Computed values

[DFT-PBEsol] BaSn2O3 (C2/c, No. 15): bulk modulus = 44 GPa
[DFT-PBEsol] Mg3PdAl3Ge2 (P-62m, No. 189): bulk modulus = 81 GPa
[DFT-PBEsol] FeSeS (P2_1/c, No. 14): bulk modulus = 154 GPa
[PET-OMat-S (machine-learned potential)] Cu2Hg4Al2TeSe7 (Pm, No. 6): bulk modulus = 48 GPa